When a neutral copper vacancy defect in RuCuAl4 in I422 (24-atom cell, μ_i = μ_i(pure element)) is calculated with MACE-MPA-0 (machine-learned potential), the defect formation energy is 0.93 eV.
When the (110) surface of IrCoAl2 in Fm-3m (16.5 Å film) is calculated with LDA, the work function φ is 5.01 eV.
When Ga6AsP2Sb3 in P31m is calculated with LDA, the electronic density of states near the Fermi level (within about 0.4 eV) is 0.058 states/eV per atom and the mixing enthalpy with respect to P3m1 Ga2AsSb and P3m1 Ga2PSb is -1.729 meV atom⁻¹.
We ran PBE+D4 on a 2D slab of ordered GaTe0.5Se0.5 in P-3m1 (2 ML) and found that its electron band mass is 0.13 m_e.
When KRbSn2O3 in R-3m is calculated with SevenNet-0+D3(BJ) (machine-learned potential) (remark: doubtful: the cell and its end members may not have kept one structure), the mixing enthalpy with respect to R-3m Rb2Sn2O3 and R-3m K2Sn2O3 is 5.207 meV atom⁻¹.
When Nb5Ge3 in I4/mcm is calculated with PBE, the electronic density of states near the Fermi level (within about 0.4 eV) is 0.447 states/eV per atom.
When LiBiO3 (lithium bismuthate) in R-3 is calculated with HSE06, the calculated maximum gap around the Fermi energy is 2.658 eV and the calculated highest occupied to lowest unoccupied eigenvalue gap is 2.658 eV. Measurements on LiBiO3 (Pccn) find an optical gap of 1.8 eV (diffuse reflectance).
When MgHfZrO5 in Amm2 is calculated with PBEsol, the density is 5.872 g/cm³, the mean nearest-neighbour distance is 2.016 Å, the a-axis length is 10.39 Å, the cell length b is 3.949 Å, the lattice constant c is 10.31 Å and the mean nearest-neighbour (NN) distance of zirconium for a coordination number of 6 is 2.100 Å.